Computed values

At the r²SCAN-D4/SMD//B3LYP-D4 level, the wet-etch step in which aqueous F⁻ breaks the B-O bond of the B₂O₃ cluster model B(OH)₂-OB(OH)₂ (3 extra explicit H2O, [etchant] = 1 M, associative pathway) (remark: this method missed its lab check) shows a Gibbs energy barrier at 25 °C (largest rise from the reactants or any minimum reached first) of 59.4 kJ/mol and a log10 of the Eyring rate per bond in s⁻¹ (25 °C, 1 mol/L of etchant) of 2.4. At the r²SCAN-D4/SMD//B3LYP-D4 level, F⁻-induced Si–O scission of Si(OSiH₃)₂(NH₂)-OSiH₃ (SiON cluster model) in water (with 3 extra explicit water molecules and 1 M etchant, via an associative route other than the lowest route identified) (remark: this method missed its lab check) shows a Gibbs energy barrier at 25 °C (largest rise from the reactants or any minimum reached first) of 79.3 kJ/mol. At the ωB97M-V/SMD//B3LYP-D4 level, Ge–Si bond cleavage in Ge(SiH₃)(OH)₂-SiH₃ (a cluster model of SiGe) by HF together with H₃O⁺ in aqueous solution (3 extra explicit H2O, [preassociated etchant] = 1 M, associative mechanism) (remark: this method missed its lab check; ωB97M-V's barriers for Ge and SiGe are far above those from measured etch rates) shows a Gibbs energy barrier at 25 °C (largest rise from the reactants or any minimum reached first) of 161.9 kJ/mol and a log10 of the Eyring rate per bond in s⁻¹ (25 °C, 1 mol/L of preassociated etchant) of -15.6. According to LC-ωPBE-D3(BJ)/SMD//B3LYP-D4, the aqueous-phase scission of the Si-C linkage by OH⁻ in the Si(OSiH₃)(OH)₂-CH₃ cluster representing an organosilicate low-κ dielectric (3 extra explicit H2O, [etchant] = 1 M, associative pathway) (remark: this method missed its lab check; B3LYP-D4 and ωB97M-V disagree, so the saddle may be misplaced) has a Gibbs energy barrier at 25 °C (largest rise from the reactants or any minimum reached first) of 138.5 kJ/mol and a log10 of the Eyring rate per bond in s⁻¹ (25 °C, 1 mol/L of etchant) of -11.5. According to ωB97M-V/C-PCM//B3LYP-D4, the Si-N bond-breaking step in wet etching of hydrogen-rich nitride or polysilazane by water alone (cluster model SiH₃-NHSiH₃) (neat H₂O, 3 added explicit H₂O, associative route other than the lowest-lying one located) (remark: this method missed its lab check; ωB97M-V's Si-N barriers are far below those from measured etch rates) has a Gibbs energy barrier at 25 °C (largest rise from the reactants or any minimum reached first) of 114.0 kJ/mol. According to LC-ωPBE-D3(BJ)/SMD//B3LYP-D4, the aqueous cleavage of the In-O bond of In(OH)2(H2O)-OIn(OH)2(H2O) (a cluster model of In2O3) by oxalic acid (3 further explicit waters, etchant at 1 mol/L, a path on which the metal first binds the new group) (remark: this method missed its lab check; rough, as its top isn't a saddle; the metal has fewer neighbors than in many solids, so may react far more easily than its film; the metal may hold too few waters; ωB97M-V's barriers on metals are below measured ones; forms with a further bridge, which can be much lower, were left out) has a Gibbs energy barrier at 25 °C (largest rise from the reactants or any minimum reached first) of 55.2 kJ/mol and a log10 of the Eyring rate per bond in s⁻¹ (25 °C, 1 mol/L of etchant) of 3.1. According to ωB97M-V/SMD//B3LYP-D4, aqueous-phase Ge–H bond breaking induced by OH⁻ in the Ge(SiH₃)(OH)₂–H cluster representing SiGe (with 3 extra explicit water molecules and 1 M etchant, via an associative route other than the lowest route identified) (remark: this method missed its lab check; ωB97M-V's barriers for Ge and SiGe are far above those from measured etch rates) has a Gibbs energy barrier at 25 °C (largest rise from the reactants or any minimum reached first) of 95.3 kJ/mol. According to ωB97M-V/SMD//B3LYP-D4, the aqueous SiF₃-OSiH₃ + H₃PO₄ reaction (Si–O cleavage, SiO₂ cluster model) (3 extra explicit H2O, [etchant] = 1 M, associative pathway) (remark: this method missed its lab check) has a Gibbs energy barrier at 25 °C (largest rise from the reactants or any minimum reached first) of 49.6 kJ/mol, a log10 of the Eyring rate per bond in s⁻¹ (25 °C, 1 mol/L of etchant) of 4.1 and a log10 of the second-order Eyring rate constant per bond in L mol⁻¹ s⁻¹ (25 °C, dilute limit) of 4.1. According to LC-ωPBE-D3(BJ)/SMD//B3LYP-D4, the aqueous cleavage of the Ge-O bond of Ge(OH)3-OSiH3 (a cluster model of SiGe's oxide) by acetic acid (3 extra explicit H2O, [etchant] = 1 M, associative pathway) (remark: this method missed its lab check) has a Gibbs energy barrier at 25 °C (largest rise from the reactants or any minimum reached first) of 55.6 kJ/mol and a log10 of the Eyring rate per bond in s⁻¹ (25 °C, 1 mol/L of etchant) of 3.1. According to PBE0-D3(BJ)/SMD//B3LYP-D4, the aqueous cleavage of the Ge-O bond of Ge(OH)3-OSi(OH)3 (a cluster model of SiGe's oxide) by HF with H3O⁺ (3 further explicit waters, etchant at 1 mol/L, its parts already together, an alternative to the lowest path found, associative path) (remark: this method missed its lab check) has a Gibbs energy barrier at 25 °C (largest rise from the reactants or any minimum reached first) of 35.4 kJ/mol. At the ωB97M-V/C-PCM//B3LYP-D4 level, the oxidative reaction of H₂O₂ with the Si–H bond of Si(GeH₃)₂(OH)–H (a molecular model of SiGe) in aqueous medium (microsolvated by 3 additional H2O, etchant at 1 M, multistep oxidative route, not the lowest identified) (remark: this method missed its lab check; probably too high, as this functional overestimates saddles with a long O-O bond) shows a Gibbs energy barrier at 25 °C (largest rise from the reactants or any minimum reached first) of 130.0 kJ/mol. At the ωB97M-V/SMD//B3LYP-D4 level, the aqueous-phase reaction of H2O with Ge(OH)₃-GeH₃ (Ge cluster model) that breaks the Ge-Ge bond (extra explicit H2O: 3, medium: pure water, mechanism: direct with no adduct, not the lowest path found) (remark: this method missed its lab check; ωB97M-V's barriers for Ge and SiGe are far above those from measured etch rates) shows a Gibbs energy barrier at 25 °C (largest rise from the reactants or any minimum reached first) of 160.3 kJ/mol. According to ωB97M-V/SMD//B3LYP-D4, the aqueous reaction Si(NH₂)₂F-NH₂ + HF + H₃O⁺ (Si–N cleavage, silicon nitride cluster model) (associative mechanism, not the lowest pathway located, 3 additional explicit waters, preformed etchant complex at 1 mol/L) (remark: this method missed its lab check; ωB97M-V's Si-N barriers are far below those from measured etch rates) has a Gibbs energy barrier at 25 °C (largest rise from the reactants or any minimum reached first) of 51.9 kJ/mol. According to ωB97M-V/SMD//B3LYP-D4, the aqueous oxidation of the Si-C bond of Si(OH)3-CH3 (a cluster model of a low-k organosilicate) by HO2⁻ (1 M etchant, +3 explicit H2O, multi-step oxidation) (remark: this method missed its lab check; probably too high, as this functional overestimates saddles with a long O-O bond) has a Gibbs energy barrier at 25 °C (largest rise from the reactants or any minimum reached first) of 128.0 kJ/mol, a log10 of the Eyring rate per bond in s⁻¹ (25 °C, 1 mol/L of etchant) of -9.6 and a log10 of the second-order Eyring rate constant per bond in L mol⁻¹ s⁻¹ (25 °C, dilute limit) of -8.2. According to ωB97M-V/SMD//B3LYP-D4, the splitting of the silicon model compound Si(SiH₃)₂(OH)-SiH₃ at the Si-Si bond by the OH⁻ anion in water (1 further explicit water, etchant at 1 mol/L, associative path) (remark: this method missed its lab check; with so few waters the separated reactants lie too high, so the etchant seems too reactive) has a Gibbs energy barrier at 25 °C (largest rise from the reactants or any minimum reached first) of 55.9 kJ/mol, a log10 of the Eyring rate per bond in s⁻¹ (25 °C, 1 mol/L of etchant) of 3.0 and a log10 of the second-order Eyring rate constant per bond in L mol⁻¹ s⁻¹ (25 °C, dilute limit) of 9.4. At the ωB97M-V/SMD//B3LYP-D4 level, the nucleophilic cleavage by F⁻ of the Si–N bond in the Si(NH₂)(OH)₂-N(SiH₃)₂ cluster model of Si3N4 in aqueous media (3 extra explicit H2O, [etchant] = 1 M, associative pathway) (remark: this method missed its lab check; ωB97M-V's Si-N barriers are far below those from measured etch rates) shows a Gibbs energy barrier at 25 °C (largest rise from the reactants or any minimum reached first) of 80.2 kJ/mol, a log10 of the Eyring rate per bond in s⁻¹ (25 °C, 1 mol/L of etchant) of -1.3 and a log10 of the second-order Eyring rate constant per bond in L mol⁻¹ s⁻¹ (25 °C, dilute limit) of -1.3. At the DLPNO-CCSD(T)/CBS//B3LYP-D4 plus ωB97M-V/SMD solvation level, Si-Sn bond breaking by OH⁻(aq) in SiGeSn modeled as a SiH₂(OH)-SnH₃ cluster (with 3 extra explicit water molecules and 1 M etchant, via a direct route with no adduct, other than the lowest route identified) (remark: this method missed its lab check) shows a Gibbs energy barrier at 25 °C (largest rise from the reactants or any minimum reached first) of 65.4 kJ/mol. According to ωB97M-V/C-PCM//B3LYP-D4, the aqueous cleavage of the In-O bond of In(OH)2(H2O)-OGa(OH)2(H2O) (a cluster model of an oxide of In, Ga, Zn or Sn, such as IGZO or ITO) by H3PO4 (1 M etchant, 3 more waters treated explicitly, bond from the metal to the incoming group forms first) (remark: this method missed its lab check; the metal has fewer neighbors than in many solids, so may react far more easily than its film; the metal may hold too few waters; ωB97M-V's barriers on metals are below measured ones; forms with a further bridge, which can be much lower, were left out) has a Gibbs energy barrier at 25 °C (largest rise from the reactants or any minimum reached first) of 47.0 kJ/mol and a log10 of the Eyring rate per bond in s⁻¹ (25 °C, 1 mol/L of etchant) of 4.6. At the LC-ωPBE-D3(BJ)/SMD//B3LYP-D4 level, the aqueous cleavage of the Ge-H bond of Ge(GeH3)2(OH)-H (a cluster model of germanium) by F⁻ (3 further explicit waters, etchant at 1 mol/L, a second alternative to the lowest path found, direct path with no adduct) (remark: this method missed its lab check; ωB97M-V's barriers for Ge and SiGe are far above those from measured etch rates) shows a Gibbs energy barrier at 25 °C (largest rise from the reactants or any minimum reached first) of 159.5 kJ/mol. According to LC-ωPBE-D3(BJ)/SMD//B3LYP-D4, In(OH)₂(H₂O)–AsH₂ + H2O (aqueous In–As cleavage assisted by NH₃, InAs cluster model) (1 M etchant, 3 more waters treated explicitly, bond from the metal to the incoming group forms first) (remark: this method missed its lab check; the metal has fewer neighbors than in many solids, so may react far more easily than its film; the metal may hold too few waters; ωB97M-V's barriers on metals are below measured ones) has a Gibbs energy barrier at 25 °C (largest rise from the reactants or any minimum reached first) of 94.0 kJ/mol and a log10 of the Eyring rate per bond in s⁻¹ (25 °C, 1 mol/L of etchant) of -3.7. According to ωB97M-V/C-PCM//B3LYP-D4, the aqueous cleavage of the In-O bond of In(OH)2(H2O)-OZn(OH)(H2O)2 (a cluster model of an oxide of In, Ga, Zn or Sn, such as IGZO or ITO) by water (3 further explicit waters, in pure water, hydrolysis) (remark: this method missed its lab check; the metal has fewer neighbors than in many solids, so may react far more easily than its film; the metal may hold too few waters; ωB97M-V's barriers on metals are below measured ones; forms with a further bridge, which can be much lower, were left out) has a Gibbs energy barrier at 25 °C (largest rise from the reactants or any minimum reached first) of 47.7 kJ/mol and a log10 of the Eyring rate per bond in s⁻¹ (25 °C, in pure water) of 4.4. According to r²SCAN-D4/SMD//B3LYP-D4, the cleavage of the Si–Si bond in the Si cluster model Si(OH)₃-SiH₃ by HF in water (with 6 extra explicit water molecules and 1 M etchant, via an associative route other than the lowest route identified) (remark: this method missed its lab check) has a Gibbs energy barrier at 25 °C (largest rise from the reactants or any minimum reached first) of 69.0 kJ/mol. At the ωB97M-V/SMD//B3LYP-D4 level, HF-induced scission of the Ge–O linkage of Ge(OH)₃-OH in the aqueous phase (3 extra explicit H2O, [etchant] = 1 M, associative pathway) (remark: this method missed its lab check) shows a Gibbs energy barrier at 25 °C (largest rise from the reactants or any minimum reached first) of 38.7 kJ/mol, a log10 of the Eyring rate per bond in s⁻¹ (25 °C, 1 mol/L of etchant) of 6.0 and a log10 of the second-order Eyring rate constant per bond in L mol⁻¹ s⁻¹ (25 °C, dilute limit) of 6.0. According to PBE0-D3(BJ)/SMD//B3LYP-D4, the aqueous cleavage of the Sn-O bond of Sn(OH)3-OSn(OH)2CH3 (a cluster model of a tin-oxo resist) by acid hydrolysis with H3O⁺ (3 extra explicit H2O, [etchant] = 1 M, hydrolysis pathway) (remark: this method missed its lab check; the metal has fewer neighbors than in many solids, so may react far more easily than its film; the metal may hold too few waters; ωB97M-V's barriers on metals are below measured ones; forms with a further bridge, which can be much lower, were left out) has a Gibbs energy barrier at 25 °C (largest rise from the reactants or any minimum reached first) of 49.7 kJ/mol and a log10 of the Eyring rate per bond in s⁻¹ (25 °C, 1 mol/L of etchant) of 4.1. At the ωB97M-V/SMD//B3LYP-D4 level, aqueous-phase Si–N bond breaking by H₃PO₄ in silicon nitride modeled by the Si(NH₂)₂F-NHSiH₃ cluster (6 extra explicit H2O, [etchant] = 1 M, associative pathway) (remark: this method missed its lab check; probably overstates the barrier, as another protonated group would leave first; ωB97M-V's Si-N barriers are far below those from measured etch rates) shows a Gibbs energy barrier at 25 °C (largest rise from the reactants or any minimum reached first) of 31.7 kJ/mol and a log10 of the Eyring rate per bond in s⁻¹ (25 °C, 1 mol/L of etchant) of 7.2. According to LC-ωPBE-D3(BJ)/SMD//B3LYP-D4, the wet chemical oxidation of the Si-Si bond in silicon (cluster model SiF₃-Si(SiH₃)₃) by aqueous HO₂⁻ (1 M etchant, +3 explicit H2O, multi-step oxidation) (remark: this method missed its lab check) has a Gibbs energy barrier at 25 °C (largest rise from the reactants or any minimum reached first) of 53.1 kJ/mol and a log10 of the Eyring rate per bond in s⁻¹ (25 °C, 1 mol/L of etchant) of 3.5. According to LC-ωPBE-D3(BJ)/SMD//B3LYP-D4, the aqueous cleavage of the Si-N bond of Si(NH2)3-N(SiH3)2 (a cluster model of silicon nitride) by H3PO4 with H3O⁺ (3 further explicit waters, etchant at 1 mol/L, its parts already together, associative path) (remark: this method missed its lab check; probably overstates the barrier, as another protonated group would leave first; ωB97M-V's Si-N barriers are far below those from measured etch rates) has a Gibbs energy barrier at 25 °C (largest rise from the reactants or any minimum reached first) of 52.6 kJ/mol and a log10 of the Eyring rate per bond in s⁻¹ (25 °C, 1 mol/L of preassociated etchant) of 3.6. At the r²SCAN-D4/SMD//B3LYP-D4 level, aqueous-phase Ge-O bond scission by H₃PO₄ in the SiGe oxide model cluster Ge(OH)₃-OSi(OH)₃ (with 3 extra explicit water molecules and 1 M etchant, via an associative route other than the lowest route identified) (remark: this method missed its lab check) shows a Gibbs energy barrier at 25 °C (largest rise from the reactants or any minimum reached first) of 32.3 kJ/mol. At the r²SCAN-D4/SMD//B3LYP-D4 level, the aqueous SiF₃-OSiF₃ + HF reaction (Si–O cleavage, SiO₂ cluster model) (with 3 extra explicit water molecules and 1 M etchant, via an associative route other than the lowest route identified) (remark: this method missed its lab check; rough, as a constrained structure stands in for a saddle) shows a Gibbs energy barrier at 25 °C (largest rise from the reactants or any minimum reached first) of 25.2 kJ/mol. At the DLPNO-CCSD(T)/CBS//B3LYP-D4 plus ωB97M-V/SMD solvation level, the aqueous cleavage of the B-N bond of B(OH)2-NHBH2 (a cluster model of boron nitride) by acid hydrolysis with H3O⁺ (with 3 extra explicit water molecules and 1 M etchant, via an associative route other than the lowest route identified) (remark: this method missed its lab check; probably too high, as the hydronium must stay beside the bond) shows a Gibbs energy barrier at 25 °C (largest rise from the reactants or any minimum reached first) of 113.6 kJ/mol. According to r²SCAN-D4/SMD//B3LYP-D4, the silicon nitride wet-etch step in which aqueous HF with H₃PO₄ breaks the Si-N bond of the model cluster Si(NH₂)₃-NHSiH₃ (associative mechanism, not the lowest pathway located, 3 additional explicit waters, preformed etchant complex at 1 mol/L) (remark: this method missed its lab check; the vibrations don't confirm a saddle; ωB97M-V's Si-N barriers are far below those from measured etch rates) has a Gibbs energy barrier at 25 °C (largest rise from the reactants or any minimum reached first) of 97.1 kJ/mol. At the LC-ωPBE-D3(BJ)/SMD//B3LYP-D4 level, aqueous-phase Si–N bond breaking by HCl in silicon nitride modeled by the Si(NH₂)₃-NHSiH₃ cluster (3 extra explicit H2O, [preassociated etchant] = 1 M, associative mechanism) (remark: this method missed its lab check; probably overstates the barrier, as another protonated group would leave first; ωB97M-V's Si-N barriers are far below those from measured etch rates) shows a Gibbs energy barrier at 25 °C (largest rise from the reactants or any minimum reached first, even off the path) of 141.0 kJ/mol and a log10 of the Eyring rate per bond in s⁻¹ (25 °C, 1 mol/L of preassociated etchant) of -11.9.